Task: estimate the PBEsol on HSE06 geometries result for a pair made of an As dopant on a N site and a Cd dopant on a Ga site in GaN (gallium mononitride) (charge 0, spin 1/2, about Cs symmetry, nucleus: Cd with 3 N at 2.12 to 2.13 Å and 1 As at 2.47 Å, part of the defect, 2.47 Å from the atom with the most spin) (remark: the isotropic part lacks core polarization).
Answer: Fermi contact coupling constant of ¹¹¹Cd 120 MHz and axial part (A∥ − a_iso)/2 of the cadmium-111 hyperfine interaction -69.7 MHz

Task: estimate the HSE06 result for Cd on Ge's site in rutile GeO2 (P42/mnm) (charge -1, spin 1/2, about D2h symmetry, nucleus: Cd with 6 O at 2.07 to 2.11 Å, part of the defect and with the most spin) (remark: the isotropic part lacks core polarization).
Answer: Fermi contact coupling constant of ¹¹¹Cd 450 MHz and axial part (A∥ − a_iso)/2 of the cadmium-111 hyperfine interaction 92.7 MHz